r²SCAN ΔSCF on r²SCAN+rVV10 geometries run on amine-functionalized monoclinic HfO2(001) bearing 3.8 bridging NH2 and 3.8 bridging OH groups per square nanometer, Cl atom (bonded to B, and to Hf of the surface; accepting an H bond from N) of intact adsorbed BCl3, coverage = 0.95/nm2 (remark: its lab check passed, but had no case like this; the surface is metastable, as it has a lower form) finished: Cl 2p3/2 binding energy (referenced to the vacuum level of the adsorbate-free surface, calibrated to one measured line) = 203.62 eV